Within r2SCAN+rVV10, Hg<sub>2</sub>ReF<sub>6</sub> (space group P-31m, No. 162) is found to have an E<sub>form</sub> of -1.89 eV/atom.
Within r2SCAN+rVV10, K3Ho2TmSe6 (space group C2/m) is found to have an E<sub>form</sub> of -2.05 eV/atom.